We ran r2SCAN meta-GGA on silver cobalt manganese telluride (AgCo₄MnTe₈) (F4̄3m) and found that its net magnetic moment μ is 0.29 μ_B/atom.

When the (010) facet of tantalum manganese boride (TaMn₂B₄) (Immm) (6.2 Å film) is calculated with r2SCAN meta-GGA, the net magnetic moment μ is 0.60 μ_B/atom.

We ran TM on the (0001) facet of magnesium manganese fluoride (MgMn₂F₆) (R3̄) (20.3 Å film) and found that its net magnetic moment μ is 1.11 μ_B/atom.

When UNI (P4/nmm) is calculated with MS1, the net magnetic moment μ is 0.67 μ_B/atom.